| crystal | space group | functional | remark | enthalpy of mixing ΔH_mix with respect to pure P63/mmc germanium and P63/mmc tin [meV/atom] |
|---|---|---|---|---|
| Sn3Ge5 | Cm | HSE06 hybrid DFT | doubtful: it includes the strain energy of another functional's geometry | 48.49 |